Computed values

An O atom (in C9H17N2O3Zr; bonded to H and O; accepting an H bond from O, donating an H bond to O) of the adsorbed product of the step O-Zr(C5H5)(NMe2)2* + O3 → O-Zr(C5H5)(NMe2)(NMeCH2-OOOH)* (earlier: ZrCp(NMe2)3 binds at O-H and loses NMe2 as HNMe2) on low-cristobalite SiO2 (101) facet terminated by single silanols at 4.9/nm² (areal coverage of 0.61 per square nanometer) was studied in r2SCAN ΔSCF on r2SCAN+rVV10 geometries (remark: its lab check passed, but had no case like this; the product may have lower forms), where its initial-state component of the O 1s binding energy shift with respect to the substrate line equals 1.46 eV.